Computed values

* HfO2(001) (monoclinic, fluorinated, bridging F: 7.6 nm⁻²), surface Hf atom (bonded to 4 O and 2 F, and to As of the adsorbate; 1.0 Å below the adsorbate-free surface's top heavy atom) beside intact adsorbed AsH3, surface coverage 0.95 nm⁻²: r2SCAN ΔSCF on r2SCAN+rVV10 geometries (remark: its lab check passed, but had no case like this; one of several forms of this termination; the surface is metastable, as it has a lower form; its calibration, in a metal, may not carry over; less sure for a transition metal in a compound) Hf 4f7/2 binding energy (referenced to the vacuum level of the adsorbate-free surface, calibrated to one measured line) 22.58 eV